Calculated properties

When a neutral arsenic vacancy (site 3 of 4) in AlGa2PAs2 in P3m1, #156 (48-atom supercell, elemental reference states) is calculated with HSE (remark: doubtful: it includes the strain energy of another functional's geometry), the defect formation energy is 4.30 eV.
We ran r²SCAN+D3(BJ) on ZnCdS2 (010) in Pmc2_1, #26 (thickness t = 6.9 Å) and found that its conduction band minimum below the vacuum level is 3.67 eV.
We ran optB88-vdW on a neutral tin vacancy (site 2 of 2) in Sn2ZnCd3O8 in Pm, #6 (supercell of 28 atoms) and found that its theoretical largest energy gap near the Fermi level is 0.401 eV and its theoretical highest occupied to lowest unoccupied eigenvalue gap is 0.000 eV.
We ran MS-B86bl on U2SbAsSe2 in P21/m and found that its electronic DOS in a window of about ±0.4 eV centered on the Fermi energy is 1.666 states/eV per atom, its spin polarisation in the vicinity of the Fermi level is 84.18 % and its max. atomic spin moment m_s is 2.399 Bohr magnetons.